First-principles data

| Crystal | System | Functional | Remark | net atoms-in-molecules (AIM) charge of the adsorbate [e] | Δφ on adsorption [eV] | ω<sub>max</sub> of the adsorbate (harmonic) [cm^-1] |
|---|---|---|---|---|---|---|
| AlH(CH<sub>3</sub>) adsorbate on the Al<sub>3</sub>Sc(111) slab with mixed Al–Sc termination and a pre-existing Cl adlayer of 8.6 atoms/nm² | cell cross-section 1.16 nm^2 | rev-vdW-DF2 | an adsorbed state may be short-lived | 0.80 | -0.23 | 3042 |